Q: What does DFT (PBEsol) give for the (110) surface of TiNbSi4 in F222 (8.3 Å film)?
A: The surface energy γ is 2.7 J m⁻².